Simulation summary

Task: estimate the rev-vdW-DF2 result for SiH₃ on Cl-precovered Mo(321) (7.2 Cl/nm²) (simulation cell of 1.11 nm² in the surface plane).
Answer: minimum adsorbate–surface Si–Mo distance 2.52 Å, minimum adsorbate–surface H–Mo distance 1.86 Å and maximum Si-H bond length within the adsorbate 1.72 Å